Ga₄Ca (space group I4/mmm, tetragonal) | r²SCAN | visible light transmission (VLT) at 10 nm film thickness 13 % | reflectance contrast between polarisations at 555 nm 1 points | principal plasma energy ratio ħω_p,mid/ħω_p,max 1